## elementary step cyclo[C(CH2)CHCHCHCH]* + O* -> cyclo[C(CH)CHCHCHCH]* + OH* on the Ir(100) surface
optB88-vdW//rev-vdW-DF2 results
remark: the same calculation in rev-vdW-DF2 missed its lab check
activation barrier from the separately adsorbed reactants: 1.32 eV

## formation of SiH3SiH2SiH2* and HBr* from Si3H8* and Br* on Si-terminated MoSi2(10-11) (hexagonal phase)
rev-vdW-DF2 results
remark: this method missed its lab check; the surface itself rearranges
activation barrier from the separately adsorbed reactants: 1.77 eV